{"formula": "Al6W2Ta", "sg": "C222, no. 21", "xc": "OFR2", "R at 589 nm [%]": 48.79, "RI at 589 nm": 2.551, "k at 589 nm": 2.705, "RI at 193 nm": 1.891, "k at 193 nm": 3.327}
{"formula": "SrO4 (strontium superoxide)", "sg": "P2/m, no. 10", "case": "lattice parameters set to CaO4 values", "xc": "r2SCAN+D3(BJ)", "R at 589 nm [%]": 14.76, "RI at 589 nm": 0.457, "k at 589 nm": 0.147, "RI at 193 nm": 1.916, "k at 193 nm": 0.253}
{"formula": "CoFeBi2O8", "sg": "Cmmm", "case": "at 1.5 GPa", "xc": "DFT (PBEsol)", "R at 589 nm [%]": 41.45, "RI at 589 nm": 2.491, "k at 589 nm": 2.198, "RI at 193 nm": 1.513, "k at 193 nm": 1.256}
{"formula": "tetragonal tungstic oxide", "sg": "P4/ncc, no. 130", "case": "+0.75% uniaxial deformation along [001]", "xc": "TPSSh", "remark": "doubtful", "R at 589 nm [%]": 22.92, "k at 589 nm": 0.041}